First-principles data

[ωB97M-V//ωB97X-D3(BJ)] gaseous H2SO4, name: sulfuric acid: first vertical ionization energy = 12.34 eV, adiabatic ionisation energy = 11.36 eV
[r2SCAN+rVV10] H-passivated Si(100)-2×1 surface made up of H–Si–Si–H dimers, band of the C-C stretch of CH3 bonded to C (mixed with the rock of CH3 bonded to N; rock of CH3 bonded to C; one mode per cell) at the reacting site after the step Si-H* + Hf(NEtMe)4 → Si-NEtMe* + HfH(NEtMe)3, 1.2 nm² cell (remark: the product may have lower forms): harmonic normal-mode frequency = 918 cm^-1, vibrational wavenumber in the harmonic approximation with hydrogen exchanged for deuterium = 764 cm^-1
[HSE06-D3(BJ) on r2SCAN+rVV10 geometries] H2S/graphene (one molecule, free-standing sheet, one C6 ring missing, 6 rim C replaced by N) (remark: r2SCAN+rVV10 missed its lab check on the few such cases measured; assumes that the spin changes freely; the molecule can also react with the sheet; partly strain, at r2SCAN+rVV10's lattice constant): barrier to pass through the sheet from its deepest physisorption well = 1.49 eV
[HSE06 on r2SCAN+rVV10 geometries] defect-pyrochlore-structured SrGeO3, stress-free, space group Fd-3m (remark: not checked against measurements; the defect-pyrochlore cell's phonons weren't tested): calculated electronic band gap = 1.12 eV
[DD-PBE0 + transition-state theory with r2SCAN prefactors] hydrogen interstitial (H_i) in low-density amorphous InGaZnO4, density 5.24 g/cc, 168-atom sample no. 2 (remark: a learned potential made the glass; the activation energy is too high, to judge by measurements): log10 D_eff [cm²/s] (T = 100 °C, E_F = CBM, trapping at q = -1) = -18.0, log10 D_eff [cm²/s] (T = 200 °C, E_F = CBM, trapping at q = -1) = -14.4, log10 D_eff [cm²/s] (T = 300 °C, E_F = CBM, trapping at q = -1) = -12.1, log10 D_eff [cm²/s] (T = 400 °C, E_F = CBM, trapping at q = -1) = -10.5
[PBEsol ΔSCF on r2SCAN+rVV10 geometries] clean (110) surface of tungsten, surface W atom (bonded to H and 10 W, and to C and Hf of the adsorbate; 0.1 Å above the adsorbate-free surface's top heavy atom; one of 3 alike) beside reacted HfCp2Me2 (split into C10H10Hf (on W) and 2 × CH3 (on W)), coverage 0.88 per nm² (remark: its lab check passed, but had no case like this; other products may be lower): W 4f7/2 binding energy (referenced to the Fermi level, calibrated to one measured line) = 31.20 eV, W 4f7/2 BE shift from the substrate signal = -0.19 eV
[ωB97M-V//ωB97X-D3(BJ)] gas-phase dissociative electron attachment e⁻ + RhCp(PF3) → Rh(PF3) + Cp⁻ (remark: not checked against measurements; a ground state's spin is unsure): thermochemical threshold at 0 K = 1.00 eV
[PBE0-D3(BJ)//ωB97X-D3(BJ)] the gas-phase dissociative ionization e⁻ + H3PO3 → HOPHO⁺ + OH + 2 e⁻, parent molecule: phosphonic acid (remark: not checked against measurements): thermochemical threshold at 0 K = 13.27 eV
[DD-PBE0] oxygen vacancy in amorphous In–Ga–Zn–O (In:Ga:Zn = 5:1:3), 168-atom sample no. 2 (remark: a learned potential made the glass; not checked against measurements): energy of the conduction band minimum relative to the (+2/0) transition level, between each charge state's most favourable site = -0.13 eV
[r2SCAN+rVV10] tetragonal (P42/nmc) ZrO2 with Ca on 9.38% of the cation sites and compensating vacancies on 4.69% of the O sites, stress-free, one quasi-random Zr29Ca3O61 cell (remark: not checked against measurements): Hill-averaged bulk modulus = 190 GPa, Hill-averaged shear modulus = 74 GPa
[r2SCAN+rVV10] CHF3 on alpha-cristobalite SiO2(101) bearing 4.9 surface Si-CH3 groups per nm², coverage 0.61 per nm², intact: net charge of the adsorbed species by Bader partitioning = -0.02 e, change in vacuum level on adsorption = 0.30 eV
[r2SCAN + defect scattering theory] Al3Zr [I4/mmm], Si on Zr's site, D023 structure (remark: not checked against measurements): orientationally averaged specific residual resistivity (dilute limit) = 24.2 μΩ cm per at.%, specific residual resistivity along the a axis (dilute limit) = 17.9 μΩ cm per at.%, dilute-limit defect resistivity per at.% for current along c = 36.8 μΩ cm per at.%